Crystal & Space group & Functional & Remark & Energy of mixing from Sc and La in the P63/mmc structure [meV/atom] \\
\hline
LaSc & Pmma & TPSS & doubtful: it includes the strain energy of another functional's geometry & 42.92 \\